Calculated properties

Compound; Case; Theory; Remark; Result
polar o-phase (Pca21) ZrO2 (100) film with 6 layers of metal ions and vacuum on both sides; polar axis along c, 2 O per surface replaced by 2 F each, per 26 Å² cell; PBEsol on r2SCAN+rVV10 geometries; "not checked against measurements; the bare film is only metastable"; energy change from the bare film (per O replaced by 2 F, taking up HF and giving off H2O, negative if favorable) -2.001 eV
polar o-phase (Pca21) HfO2 (011) film with 8 layers of metal ions and vacuum on both sides; c is the polar axis, 3 O exchanged for 2 N, 1× per 37 Å² on each surface; LDA on r2SCAN+rVV10 geometries; "not checked against measurements; includes the effect of the field from its faces' net charge; the bare film is only metastable"; energy change from the bare film (per 3 O replaced by 2 N, taking up NH3 and giving off H2O, negative if favorable) 4.155 eV